Calculated properties

[r²SCAN molecular dynamics] rearranged form of amorphous SiO2 with OH, recoil ejection of O from the surface, momentum imparted along the outward normal to O lying 1.59 Å below the uppermost atom and held to the surface by 2 O-Si bonds, 1.45 nm² surface cell at 0 K (remark: not checked against measurements; a learned potential made the glass): estimated outward kinetic energy E_k retained by the oxygen atom after ejection by a recoil of 12.58 eV = 1.14 eV, estimated outward kinetic energy E_k retained by the oxygen atom after ejection by a recoil of 13.34 eV = 2.25 eV
[r²SCAN molecular dynamics] rearranged form of bare monoclinic HfO2(001), recoil ejection of O from the surface, momentum imparted along the outward normal to the topmost atom, O, held to the surface by 2 O-Hf bonds, 1.06 nm² surface cell at 0 K (remark: not checked against measurements): estimated outward kinetic energy E_k retained by the oxygen atom after ejection by a recoil of 10.43 eV = 0.33 eV, estimated outward kinetic energy E_k retained by the oxygen atom after ejection by a recoil of 13.89 eV = 3.91 eV
[r²SCAN molecular dynamics] initially bare W(110), then modified (added O: 4.7 per nm²), recoil ejection of O from the surface, kick along the outward normal to the O atom, which has 3 O-W bonds to the surface and lies 0.01 Å below the highest atom, 0.85 nm² cell at 0 K (remark: not checked against measurements): estimated outward kinetic energy E_k retained by the oxygen atom after ejection by a recoil of 7.779 eV = 0.22 eV, estimated outward kinetic energy E_k retained by the oxygen atom after ejection by a recoil of 10.72 eV = 3.20 eV